Computed values

Formula & Symmetry & System & Method & Result \\
\hline
TaWMo(11$\bar{2}$0) slab & P3m1 & 4.5 Å slab & PBE & average nearest-neighbor distance ⟨d$_{NN}$⟩ 2.593 Å; extent of the slab's atomic coordinates along the surface normal 2.316 Å; shortest interatomic distance d$_{min}$ 2.558 Å \\
TiO2 & Pnma & (001) surface, 18.1 Å film & PBE & average nearest-neighbor distance ⟨d$_{NN}$⟩ 1.852 Å; extent of the slab's atomic coordinates along the surface normal 16.82 Å; shortest interatomic distance d$_{min}$ 1.793 Å \\
rock-salt PbTe & Fm-3m & (110) surface, 11.4 Å film & PBEsol & average nearest-neighbor distance ⟨d$_{NN}$⟩ 3.118 Å; extent of the slab's atomic coordinates along the surface normal 9.076 Å; shortest interatomic distance d$_{min}$ 3.064 Å \\
RuFe & - & (110) film, about 8 Å thick, with Rh for the outermost Ru & PBE & average nearest-neighbor distance ⟨d$_{NN}$⟩ 2.542 Å; separation of the outermost nuclei along the surface normal 6.521 Å; minimum distance d$_{min}$ from a substitution site to any atom in the rest of the slab 2.517 Å \\
NiCo$_2$SiGe(11$\bar{2}$0) slab & P3m1 & 5.7 Å slab & PBEsol & average nearest-neighbor distance ⟨d$_{NN}$⟩ 2.304 Å; extent of the slab's atomic coordinates along the surface normal 3.942 Å; shortest interatomic distance d$_{min}$ 2.209 Å \\
NaAgO & I4/mmm & (110) surface, 19.9 Å film & PBEsol & average nearest-neighbor distance ⟨d$_{NN}$⟩ 2.136 Å; extent of the slab's atomic coordinates along the surface normal 17.71 Å; shortest interatomic distance d$_{min}$ 2.031 Å \\
IrCoSi4 & R-3m & (11-20) surface, 7.8 Å film & PBE & average nearest-neighbor distance ⟨d$_{NN}$⟩ 2.318 Å; extent of the slab's atomic coordinates along the surface normal 5.897 Å; shortest interatomic distance d$_{min}$ 2.248 Å \\
GeSiN$_2$O(100) slab & P2$_1$ & 4.8 Å slab & PBE & average nearest-neighbor distance ⟨d$_{NN}$⟩ 1.663 Å; extent of the slab's atomic coordinates along the surface normal 3.296 Å; shortest interatomic distance d$_{min}$ 1.606 Å \\